First-principles data

We ran RPBE on O diffusion along the [1-100] symmetric tilt boundary with a (11-24) boundary plane in hcp Ru (remark: the same calculation in r2SCAN missed its lab check) and found that its E_m(O_i) along [1-100] is 1.15 eV and its E_m(O_i) along [22-4-3] is 1.14 eV. We ran DFT-r2SCAN on O diffusion along the coincidence interface of Ru(0001) with N-terminated WC-type TaN(0001) (lattices matched 16:13 by surface cells, in-plane rotation 13.9°, TaN lattice strained to fit by 2.2% and 2.2%) (remark: this method missed its lab check; an idealized interface) and found that its E_m(O_i) along [2-1-10] is 1.28 eV and its E_m(O_i) along [01-10] is 1.28 eV.